Computed values

Within DFT-PBEsol, ordered MgS₀.₆Se₀.₄ in Immm is found to have a transverse speed of sound in a polycrystal of 3.854 km/s and an elastic Debye temperature of 479.8 K.